With RPBE, we obtain for the arsenic dangling bond backed by two gallium atoms in the vicinity of the interface of Al<sub>2</sub>O<sub>3</sub> with arsenic-terminated GaAs(001) (0.7 Å into the GaAs from interface 1, the upper As-terminated (001) face of GaAs against Al2O3, total charge 0, reaction: among the atoms of As• + HCl, a step that breaks Cl-H and forms As-H and Al-Cl) (remark: one path at one site in one model; a more direct path may be much lower; not checked against measurements) an Ea,fwd of 0.20 eV. With HSE06+D3(BJ), we obtain for V_O near the a-SiO2/1L-MoS2 interface (2.5 Å into the amorphous SiO2 from interface 1, total charge 0, reaction: Si-Si + NH3 → Si-NH2 + H-Si) (remark: one path at one site in one model; not checked against measurements) an Ea,fwd of 1.38 eV, a reverse energy barrier of 2.70 eV and an energy change of the reaction (products minus reactants) of -1.32 eV. With DFT (r2SCAN), we obtain for a regular Ga-O bond near the interface of SiO2 on the polar faces of GaN (0.0 Å into the GaN from interface 1, the Ga face, (0001), of GaN against SiO2, total charge 0, reaction: among the atoms of Ga-O + HF, a step that breaks Ga-O, Ga-F and O-H and forms Ga-F, Ga-O and O-H) (remark: one path at one site in one model; a more direct path may be much lower; may include a change elsewhere in the stack; not checked against measurements) an Ea,fwd of 0.47 eV and a reverse energy barrier of 1.13 eV. With r2SCAN+rVV10, we obtain for an O vacancy near the interface of HfO2 on Si(001) (6.5 Å into the amorphous HfO2 from interface 1, the upper (001) face of Si against HfO2, total charge 0, reaction: the O vacancy + H2 → 2 H on its cations) (remark: one path at one site in one model; the start was held apart, and is no minimum; the H2 is bound to the site; a doubtful saddle; no saddle lies above both ends; not checked against measurements) an Ea,fwd of 0.00 eV. With LC-ωPBE, we obtain for the •Ge≡Ge3 defect near the GeO2/Ge(001) interface (1.5 Å into the Ge from interface 2, total charge 0, reaction: Ge• + H2O → Ge-OH + H) (remark: one path at one site in one model; more than one step, with one saddle converged; not checked against measurements) an Ea,fwd of 1.51 eV. With RPBE, we obtain for a non-defective Hf–O bond near the amorphous HfO2/1L-MoS2 interface (2.1 Å into the amorphous HfO2 from interface 1, total charge 0, reaction: Hf-O + HF → Hf-F + H-O) (remark: one path at one site in one model; the start was held apart, and is no minimum; a doubtful saddle; no saddle lies above both ends; not checked against measurements) an Ea,fwd of 0.00 eV. Calculations on an O dangling bond (backed by three Hf) near the interface of amorphous HfO2 on monolayer WS2 (1.8 Å into the amorphous HfO2 from interface 1, total charge 0, reaction: O-H → bare O + H on a nearby anion) with HSE06+D3(BJ) (remark: one path at one site in one model; not checked against measurements) yield an Ea,fwd of 0.68 eV, a reverse energy barrier of 1.11 eV and an energy change of the reaction (products minus reactants) of -0.43 eV. With HISS, we obtain for a threefold-coordinated In atom (two P neighbors, one O neighbor, one dangling bond) near the Al2O3/In-terminated InP(001) interface (0.5 Å into the InP from interface 1, the upper cation-terminated (001) face of InP against Al2O3, total charge 0, reaction: In-H → bare In + H on a nearby anion) (remark: one path at one site in one model; not checked against measurements) an Ea,fwd of 1.13 eV, a reverse energy barrier of 0.60 eV and an energy change of the reaction (products minus reactants) of 0.53 eV. Calculations on a regular O atom near the interface of SiO2 on 4H-SiC(1-100) (1.2 Å into the amorphous SiO2 from interface 2, total charge +1, reaction: H in a bond of the channel → H on the interface's O) with hybrid DFT (HSE06) (remark: one path at one site in one model; not checked against measurements) yield an Ea,fwd of 1.43 eV, a reverse energy barrier of 2.21 eV and an energy change of the reaction (products minus reactants) of -0.78 eV. With r2SCAN+rVV10, we obtain for a regular Si-O bond near the interface of monoclinic HfO2(001) on amorphous SiO2 (0.6 Å into the amorphous SiO2 from interface 1, total charge 0, reaction: Si-O + HCl → Si-Cl + H-O) (remark: one path at one site in one model; the bonds that change differ from those named; an end point may not be fully relaxed; not checked against measurements) an Ea,fwd of 2.02 eV, a reverse energy barrier of 0.69 eV and an energy change of the reaction (products minus reactants) of 1.33 eV. Calculations on a germanium dangling bond with two Si back-bonds and one Ge back-bond near the SiO2/Si0.75Ge0.25(001) interface, Si0.75Ge0.25 relaxed (0.9 Å into the Si0.75Ge0.25 from interface 1, total charge 0, reaction: Ge• + HF → Ge-F + H) with hybrid DFT (HSE06) (remark: one path at one site in one model; the released atom ends up bonded, not free; not checked against measurements) yield an Ea,fwd of 1.39 eV. Calculations on a Ga dangling bond (backed by three N) near the interface of SiO2 on the polar faces of Al0.25Ga0.75N (0.6 Å into the Al0.25Ga0.75N from interface 1, the metal face, (0001), of Al0.25Ga0.75N against SiO2, total charge 0, reaction: among the atoms of Ga• + HCl, a step that breaks Ga-Cl, Ga-H, Ga-O and Cl-H and forms Al-Cl and O-H) with hybrid DFT (HSE06) (remark: one path at one site in one model; a more direct path may be much lower; not checked against measurements) yield an Ea,fwd of 0.05 eV and a reverse energy barrier of 1.05 eV. With RPBE, we obtain for an O vacancy near the interface of SiO2 on Si0.5Ge0.5(001) strained to Si (0.9 Å into the Si0.5Ge0.5 from interface 1, total charge 0, reaction: Si-Si + H2O → Si-OH + H-Si) (remark: one path at one site in one model; the bonds that change differ from those named; the reactants have a lower arrangement; not checked against measurements) an Ea,fwd of 0.44 eV and an energy change of the reaction (products minus reactants) of -0.85 eV. With r2SCAN+rVV10, we obtain for SiO2/Si(001) interface with a nearby oxygen vacancy (1.3 Å into the amorphous SiO2 from interface 1, total charge 0, reaction: Si-Si + HF → Si-F + H-Si) (remark: one path at one site in one model; not checked against measurements) an Ea,fwd of 1.47 eV, a reverse energy barrier of 2.93 eV and an energy change of the reaction (products minus reactants) of -1.46 eV. With HISS, we obtain for an N vacancy near the interface of Si3N4 on polar Al0.25Ga0.75N surfaces (1.4 Å into the amorphous Si3N4 from interface 2, the N face, (000-1), of Al0.25Ga0.75N against Si3N4, total charge +1, reaction: the N vacancy + H2 → 2 H on its cations) (remark: one path at one site in one model; the bonds that change differ from those named; the reactants have a lower arrangement; not checked against measurements) an Ea,fwd of 0.81 eV and an energy change of the reaction (products minus reactants) of -0.58 eV. Calculations on a Si dangling bond (backed by three Si) near the interface of HfSiO4 on Si(001) (0.5 Å into the Si from interface 2, the lower (001) face of Si against HfSiO4, total charge 0, reaction: Si-Cl + H2O → Si-OH + HCl) with hybrid DFT (HSE06) (remark: one path at one site in one model; more than one step, with one saddle converged; not checked against measurements) yield an Ea,fwd of 1.40 eV.